First-principles data

Compound, Symmetry, System, Functional, "Near-Fermi-level density of states (DOS, window half-width ≈ 0.4 eV) [states/eV per atom]"
AlTaHfC, "P-3m1, #164", "O_C (next to 6 Ta), 1 in 8", PBE, 0.358